{"compound": "Ba8PtP2", "space_group": "C2/m, no. 12", "method": "r²SCAN", "formation energy from the elements [eV atom⁻¹]": -0.71}
{"compound": "Mg2ScTa3N6", "space_group": "C2/m, no. 12", "method": "r²SCAN", "formation energy from the elements [eV atom⁻¹]": -1.43}
{"compound": "MnPd6Ga3", "space_group": "P21/m, no. 11", "method": "r²SCAN", "formation energy from the elements [eV atom⁻¹]": -0.57}
{"compound": "La5AsS5", "space_group": "C2/m", "method": "r2SCAN+rVV10", "formation energy from the elements [eV atom⁻¹]": -2.32}
{"compound": "yttrium borate", "space_group": "Ama2, no. 40", "method": "r²SCAN", "formation energy from the elements [eV atom⁻¹]": -3.29}
{"compound": "Eu3YV4O16", "space_group": "C222, no. 21", "method": "r²SCAN", "formation energy from the elements [eV atom⁻¹]": -3.06}
{"compound": "Y2MgP", "space_group": "R-3m, no. 166", "method": "r2SCAN+rVV10", "formation energy from the elements [eV atom⁻¹]": -0.87}
{"compound": "Sr2OClF", "space_group": "C2/m, no. 12", "method": "r²SCAN", "formation energy from the elements [eV atom⁻¹]": -3.28}
{"compound": "Sr4Ag3Zn", "space_group": "Pmm2, no. 25", "method": "r²SCAN", "formation energy from the elements [eV atom⁻¹]": -0.27}
{"compound": "TaV3Se8", "space_group": "P-6m2, no. 187", "method": "r2SCAN+rVV10", "formation energy from the elements [eV atom⁻¹]": -0.87}
{"compound": "AgRhF7", "space_group": "Pnma, no. 62", "method": "r²SCAN", "formation energy from the elements [eV atom⁻¹]": -1.49}
{"compound": "SrCaMnO4", "space_group": "I4mm, no. 107", "method": "r2SCAN+U", "formation energy from the elements [eV atom⁻¹]": -2.75}
{"compound": "Nb2Cr4Ga3C3", "space_group": "C2/c", "method": "r²SCAN", "formation energy from the elements [eV atom⁻¹]": -0.28}
{"compound": "Cs3PaF8", "space_group": "I4/mmm, no. 139", "method": "r²SCAN", "formation energy from the elements [eV atom⁻¹]": -3.64}
{"compound": "RbLiCaBr4", "space_group": "P21/m, no. 11", "method": "r2SCAN+rVV10", "formation energy from the elements [eV atom⁻¹]": -2.03}
{"compound": "CsBaZnF6", "space_group": "Imma, no. 74", "method": "r²SCAN", "formation energy from the elements [eV atom⁻¹]": -2.95}